crystal  space group  case  method  remark  result
cubic SrTiO3  Pm-3m  Ta on Sr's site  DD-RSH-CAM  The perfect crystal gains by a distortion that a defect or a carrier set off in another calculation, so it is probably unstable at 0 K, and these numbers are for the undistorted form  (3+/2+) charge transition level above the VBM 3.64 eV; (3+/2+) charge transition level below the CBM 0.63 eV
Al4CuPdY2(0 0 1) surface  Amm2  Y-terminated, with 2 Al and Pd beneath and, on the other side, Y-terminated, with 2 Al and Cu beneath  DFT (r2SCAN)  -  surface energy averaged over both terminations 1.34 J m-2; average tensile surface stress (τ11 + τ22)/2 0.8 N/m